Calculated properties

According to MACE-MPA-0 (machine-learned potential), Sc2Zr2Au [I4/mmm] has a ΔEf of -0.30 eV/atom.

At the PBEsol level, RbTlTe [#160] shows a V/N of 41.6 A^3/atom.

At the LDA level, BaMnGe [P4/nmm] (-2% biaxial strain in the (100) plane) shows a total magnetic moment per atom of 1.05 μB/atom.

At the MACE-MPA-0+D3(BJ) (machine-learned potential) level, Cd2PbO4 [#12] shows a min. optical phonon freq. at Γ (imag. as negative) of 52.25 cm-1.

According to PET-OMat-S (machine-learned potential), Ba2NiZnAs2 [#187] has a ΔEf of -0.71 eV/atom.

According to HSE06, Sr3CaBr8 [I4/mmm] (+3% uniaxial strain along [001], other dimensions held) has a mean distance to the closest neighbouring atom of 3.182 Å, a shortest Br–neighbor distance in the first coordination shell of 3.165 Å and a distance from Br to its farthest first-shell neighbor of 3.845 Å.

According to HSE06, RbTl2NbSe4 [I-42m] (at 2 GPa) has a lattice parameter along the a axis of 7.779 Å, a cell parameter along the c axis of 8.099 Å, a ρ of 6.119 g/cm3, a mean distance to the closest neighbouring atom of 2.704 Å, a shortest Rb–neighbor distance in the first coordination shell of 3.391 Å and a distance from Rb to its farthest first-shell neighbor of 4.050 Å.

According to SevenNet-l3i5 (machine-learned potential), Ta3Ir2In3 [#189] (remark: doubtful: it relaxed to a cell whose proportions differ from the given one's by over 8%) has a Hill-averaged shear modulus GH of 30.87 GPa, a Hill Young's modulus EH of 86.51 GPa, an elastic stiffness coefficient c11 of 191.8 GPa, an elastic stiffness coefficient c12 of 131.7 GPa, an elastic stiffness coefficient c13 of 131.4 GPa and an elastic stiffness coefficient c33 of 155.3 GPa.